| crystal | symmetry | case | method | energy relative to the unstrained cell [meV/atom] | uniaxial stress, positive in tension [GPa] |
|---|---|---|---|---|---|
| cubic BaSnO3 | - | -0.5% uniaxial strain along [001] | PET-OMat-S (machine-learned potential) | 0.248 | -1.084 |
| ordered YSc0.5Ga0.5N2 | No. 166 | -3% uniaxial strain along [1-100] | SevenNet-0+D3(BJ) (machine-learned potential) | 6.728 | -5.806 |